DFT results

We ran r2SCAN meta-GGA on an O atom (bonded to 3 In and 1 Zn; 3.51 Å from the defect) at an O vacancy holding one H (charge -1; as H on metal; the missing O was bonded to 1 In and 3 Zn; nearest metals Zn at 1.8 Å, Zn at 2.2 Å, In at 2.3 Å, Zn at 2.5 Å and Zn at 3.1 Å) in amorphous oxide of In and Zn in the atomic ratio 1:5 (remark: not checked against measurements; a learned potential made the glass; it may ionize in a larger cell; metals trap two of the electrons, and in HSE06 such forms are almost never as stable as charge +1; without the cell's charged background, about 0.2 eV higher per unit of positive charge; with the core hole its sign may differ) and found that its initial-state ΔBE(O 1s) vs. the O mean in the defect-free film is -0.11 eV and its defect-induced initial-state shift in the O 1s binding energy of the same atom is -0.10 eV.
We ran LAK on r2SCAN geometries on a metal with a share of the trapped electrons at an O vacancy (charge 0) in amorphous indium gallium zinc oxide with an atomic ratio of In:Ga:Zn = 10:1:1 (remark: such values missed their lab check, which had only other elements; a learned potential made the glass; most sites may ionize in a larger cell; some sites include a lasting rearrangement of the glass) and found that its absolute value of C_Q(¹¹⁵In), averaged over 27 In-occupied sites is 184 MHz, its minimum magnitude of the ¹¹⁵In quadrupolar coupling constant C_Q over 27 In sites is 69 MHz, its highest absolute value of C_Q(¹¹⁵In) across 27 sites occupied by indium is 362 MHz, its 1σ variation over 27 In sites in the unsigned ¹¹⁵In NMR quadrupolar coupling C_Q is 68 MHz, its mean absolute ¹¹⁵In NQCC (C_Q) for the 3 sites with 3 O in the first coordination shell is 257 MHz and its mean absolute ¹¹⁵In NQCC (C_Q) for the 15 sites with 4 O in the first coordination shell is 183 MHz.